Within r²SCAN, the (102) surface of Mg3ZnGa8Sn4N16 (I-4m2) (remark: may be polar) is found to have an E_surf of 2.4 J/m^2.

gamma-dicalcium germanate was studied in r²SCAN, where its theoretical density equals 3.56 g/cm3, its signed distance to the hull of all other phases (positive above) equals -34 meV atom⁻¹ and its cohesive energy per atom equals 5.58 eV per atom. As measured, Ca2GeO4 (Pnma) has a density of 3.53 g/cm³ (γ, olivine type).

rhombohedral KLiBi2S4 (R-3m) was studied in r2SCAN+rVV10, where its volume per atom equals 24 Å3/atom.

cubic Na2Sn2Se3 (I213) was studied in the study of doping limits (r2SCAN, against HSE06's band edges), where its n-type doping limit below the conduction band minimum equals 0.54 eV.

tetragonal Ga2GeS (I-42d) was studied in a calculation of effective masses (r2SCAN on HSE06's structure, without spin-orbit coupling), where its minimum directional electron effective mass equals 0.08 m_0, its effective electron mass m_n* in the direction of largest mass equals 0.09 m_0, its electron DOS mass equals 0.08 m_0, its splitting between the lowest and next conduction bands at the conduction band minimum equals 0.95 eV, its minimum interband spacing to the next-higher band over near-edge electron states equals 0.86 eV and its absolute CBM offset between spin channels equals 0.00 eV.

Within DFT-LDA, tetragonal PbTe3 (P4/mmm) (compare: mixture) is found to have a V_0 (LDA) of 31.61 Å3/atom and a formation energy in the local density approximation of -0.144 eV per atom.

tetragonal CeB4 (cerium tetraboride) (P4/mbm) was studied in GGA-PBEsol, where its incompressibility equals 191 GPa.

L12 VPd3 was studied in r²SCAN, where its theoretical density equals 10.51 g/cm3, its signed distance to the hull of all other phases (positive above) equals 7 meV atom⁻¹, its cohesive energy per atom equals 4.51 eV per atom and its density of states at the Fermi energy equals 0.55 per eV per atom.

Within r²SCAN, hexagonal NbMnSi (P-62m) is found to have a formation energy from the elements of -0.6 eV per atom.

SrWN3 (P1) was studied in HSE, where its calculated band-gap energy equals 2.0 eV.

The (10-10) surface of Pd2BiTe (P-6m2) was studied in r²SCAN, where its non-dissociative H2S adsorption energy with the r2SCAN functional equals -0.20 eV.

triclinic Ca2Bi2O5 (P-1) was studied in r²SCAN, where its formation energy from the elements equals -2.2 eV per atom.

The (221) surface of V3Ga2N (P4132) was studied in r²SCAN, where its E_surf equals 1.9 J/m^2.

CoIn4 (P4/mmm) (no spin) was studied in r²SCAN, where its volume per atom equals 23 Å3/atom.

Within r²SCAN, HgGaAlS4 (I-4) is found to have a theoretical density of 4.42 g/cm3, a signed distance to the hull of all other phases (positive above) of 2 meV atom⁻¹ and a cohesive energy per atom of 3.50 eV per atom.

Within the study of adsorption in HSE06+D4 (starting from r2SCAN's structures), a (10-1) slab of monoclinic Hf2ZrC2 (C2/m) is found to have a CO adsorption energy (HSE06+D4) of -4.247 eV.